harmonic transition-state theory on r2SCAN+rVV10//rev-vdW-DF2 run on dissociation of adsorbed MoO2Cl2 into adsorbed MoOCl2 and O on Mo/N-terminated β-Mo2N(001) (remark: the same calculation in rev-vdW-DF2 missed its lab check on barriers; it probably has a faster way to split) finished: log10 of the forward rate constant in s⁻¹ at 200 °C = -4.6, log10 of the forward rate constant in s⁻¹ at 300 °C = -1.4, log10 of the forward rate constant in s⁻¹ at 400 °C = 0.8, log10 kb (s⁻¹ per site, unit coverages) at 300 °C = 8.3, log10 of the reactive uptake coefficient per gas-surface collision at T = 300 °C = 0.0
HSE06 + transition-state theory with a kT/h prefactor run on V_O near the SiO2/4H-SiC interface, polar (0001) and (000-1) faces, 0.4 Å into the amorphous SiO2 from interface 2, the C face, (000-1), of 4H-SiC against SiO2, total charge 0, reaction: Si-C + H2O → Si-OH + H-C (remark: one path at one site in one model; not checked against measurements) finished: order of magnitude, log10(k/s⁻¹), of the forward rate with zero-point vibrational energy correction at 125 °C = 10.5, order of magnitude, log10(k/s⁻¹), of the forward rate with zero-point vibrational energy correction at 400 °C = 11.7, log10 of the ZPE-corrected reverse rate constant in s⁻¹ at 125 °C = -25.9, log10 of the ZPE-corrected reverse rate constant in s⁻¹ at 400 °C = -9.8
HSE06 on r2SCAN+rVV10 geometries run on non-polar orthorhombic (Pbcn) ZrO2 with Sc on 12.5% of the cation sites and F on 6.25% of the anion sites, stress-free, one quasi-random Zr28Sc4O60F4 cell (remark: not checked against measurements) finished: E − E_Pca2_1 = 46.4 meV per formula unit
PBEsol run on ZrO2 in the tetragonal P42/nmc structure with Zn replacing 6.25% of the cations, charge-balanced by vacancies on 3.12% of the O sites, stress-free, one quasi-random Zr30Zn2O62 cell (remark: not checked against measurements) finished: theoretical bandgap (counting any defect levels) = 3.90 eV
B2GP-PLYP-D3(BJ)//ωB97X-D3(BJ) run on electron-impact fragmentation of HfBr4 gas into the cation HfBr3⁺ and the atomic anion Br⁻ (remark: not checked against measurements) finished: Eth (thermochemical, 0 K) = 8.90 eV
PBEsol ΔSCF on r2SCAN+rVV10 geometries run on clean W(110), N atom (bonded to 3 Si, and to W of the surface) of intact adsorbed trisilylamine, coverage 0.88 per nm² (remark: not checked against measurements; partly dissociated, with a bond stretched by over 18%; at best metastable, as a reacted form is lower) finished: EB(N 1s) + Φ(adsorbate-free surface) − EB(N 1s of N bonded to 3 Si in gas-phase SiH3(NSi2H6)) = -1.49 eV
LDA run on wurtzite AlN with Zr on 6.25% of the cation sites and compensating vacancies on 2.08% of the cation sites, stress-free, one quasi-random Al44Zr3N48 cell, lowest unconstrained path found for polarization reversal in 48 formula units (remark: not checked against measurements) finished: ferroelectric switching barrier = 79.2 meV per formula unit
ωB97X-D3(BJ) run on gaseous CFClI2⁻, doublet, anion of: chlorofluorodiiodomethane finished: Hirshfeld atomic charge of C = -0.06 e, Hirshfeld atomic charge of F = -0.10 e, Hirshfeld atomic charge of Cl = -0.13 e, lowest I Hirshfeld atomic charge = -0.52 e, highest q_Hirshfeld among the I atoms = -0.19 e, integrated spin density on the C atom (Hirshfeld partitioning) = 0.34
DD-PBE0 on HSE06 geometries run on rutile tin dioxide in P42/mnm, Fe_Sn, charge +1, spin 3/2, about D2h symmetry, nucleus: Sn with 6 O at 2.06 to 2.09 Å, 5.86 Å from the atom with the most spin, mean of 4 alike (remark: the ground state is unsure) finished: site spin magnetisation (Voronoi-cell integration) = 0.000 electrons
r2SCAN-D4//ωB97X-D3(BJ) run on gas-phase dissociative ionization e⁻ + P(vinyl)3 → P(vinyl)2 + C2H3⁺ + 2 e⁻ (remark: not checked against measurements) finished: Eth (thermochemical, 0 K) = 11.53 eV
r2SCAN on HSE06 geometries run on monoclinic hafnium oxide, Ti_Hf, charge +1, spin 1/2, about C1 symmetry, nucleus: O with 1 Ti at 1.88 Å and 2 Hf at 2.16 to 2.21 Å, 2.6 Å from the atom with the most spin (remark: in a test radical the isotropic part was over 25% off the all-electron value) finished: isotropic hyperfine interaction with the oxygen-17 nucleus = -17.9 MHz, anisotropic ¹⁷O hyperfine coupling constant b (A∥ = a + 2b) = -16.7 MHz
LDA run on CdZrO3 perovskite, stress-free, space group R3c, pseudocubic axes a ≤ b ≤ c, single domain at 0 K and fixed strain (remark: not checked against measurements) finished: minimum principal static relative permittivity = 23.6, intermediate principal static dielectric constant = 24.5, maximum principal static relative permittivity = 30.9